Within HSE06, FeWO4Cl in Pmmn (spins up-up-down-down) is found to have a largest single-site spin moment (m_max) of 4.190 Bohr magnetons and a total energy with respect to the ferromagnetically initialised state of -2.689 meV per Fe atom.